Calculated properties

[rVV10] monoclinic AuSbO₄ (space group #15): volume = 17 Å³ per atom
[BEEF-vdW] Ba2Au3Si (space group Pmm2): density of states within about 0.2 eV of the Fermi level = 0.566 states/eV per atom
[r2SCAN+D3(BJ)-ATM] RhPt3 (space group Pm-3m): volume = 15 Å³ per atom
[GGA-PBEsol] Mg2AuZn3 (space group R-3m): resistivity at 300 K = 10 μΩ cm